First-principles data

DFT (LDA) gives Co₄Ge₇Si in No. 5 (under uniaxial strain of +1.5% in the [100] direction, other dimensions fixed) a density of states within about 0.4 eV of the Fermi level of 0.447 states/eV per atom. PBE0@PBE predicts that 2H-tin disulfide has a calculated band gap of 2.73 eV. Experiment gives it a band gap of 2.2 eV (n-type).